Simulation summary

Formula	Symmetry	Case	Method	Result
Al₄Sb₃As	Amm2	+1.6% biaxial strain in the (001) plane	PET-OMAD-S (machine-learned potential)	strain energy Es 3.480 meV per atom; average of the two in-plane principal stresses (tension taken as positive) 1.249 GPa
Cd₂HgSTe₂	Imm2	-1.6% uniaxial strain along [001]	DFT (LDA)	strain energy Es 0.584 meV per atom; applied uniaxial stress (σ > 0 for tension) -0.380 GPa
InGaSe₂	-	sheet, +4.8% biaxial strain in its plane	PET-OMat-S (machine-learned potential)	strain energy Es 31.53 meV per atom; mean in-plane stress (σxx + σyy)/2 (negative in compression) 2.813 N/m
TlInGeCl₃I₃	R3m	-2% biaxial strain in the (0001) plane	rev-vdW-DF2	strain energy Es 3.438 meV per atom; average of the two in-plane principal stresses (tension taken as positive) -0.773 GPa
InGaN₂	P3m1	-1.5% uniaxial strain along [11-20]	MACE-MPA-0 (machine-learned potential)	strain energy Es 1.582 meV per atom; applied uniaxial stress (σ > 0 for tension) -2.462 GPa
Mo₃WS₈	Imm2	+2% biaxial strain in the (010) plane, other dimensions held	r²SCAN+D3(BJ)	strain energy Es 12.40 meV per atom; average of the two in-plane principal stresses (tension taken as positive) 5.563 GPa
Mg2Zn2SeTe3	Pm	+3% biaxial strain in the (001) plane	DFT-PBEsol	strain energy Es 11.72 meV per atom; average of the two in-plane principal stresses (tension taken as positive) 2.123 GPa
Zr₆CoAl₂	P6̄2m	+4.5% uniaxial strain along [11-20]	DFT-PBEsol	strain energy Es 17.46 meV per atom; applied uniaxial stress (σ > 0 for tension) 6.237 GPa
Ti₄Si₃Ge	Fmmm	-1.2% uniaxial strain along [001]	MACE-MPA-0 (machine-learned potential)	strain energy Es 0.369 meV per atom; applied uniaxial stress (σ > 0 for tension) -0.648 GPa
InGa₄P₄Sb	R3m	+0.5% uniaxial strain along [0001]	DFT (LDA)	strain energy Es 0.249 meV per atom; applied uniaxial stress (σ > 0 for tension) 0.691 GPa
Ge3Si3N8	R3	-1.5% biaxial strain in the (0001) plane	MACE-MPA-0+D3(BJ) (machine-learned potential)	strain energy Es 7.405 meV per atom; average of the two in-plane principal stresses (tension taken as positive) -7.639 GPa
InGaPAs	P3m1	+0.5% biaxial strain in the (11-20) plane	PET-OMat-S+D3(BJ) (machine-learned potential)	strain energy Es 0.452 meV per atom; average of the two in-plane principal stresses (tension taken as positive) 0.619 GPa
ZnLa₂O₄	I4/mmm	+2.25% shear strain between [110] and [001]	DFT-PBEsol	strain energy Es 1.114 meV per atom; shearing stress (τ) 1.223 GPa
Pt₂AgCu₅	Cmmm	+1.5% biaxial strain in the (010) plane	DFT-PBEsol	strain energy Es 2.454 meV per atom; average of the two in-plane principal stresses (tension taken as positive) 2.173 GPa
ScAl₃O₆	Cm	+3.6% biaxial strain in the (100) plane, other dimensions held	rigid-ion Morse (force field)	strain energy Es 36.67 meV per atom; average of the two in-plane principal stresses (tension taken as positive) 15.05 GPa
K2SnCl6	Fm-3m	+2.4% uniaxial strain along [110], other dimensions held	DFT (LDA)	strain energy Es 0.851 meV per atom; applied uniaxial stress (σ > 0 for tension) 0.829 GPa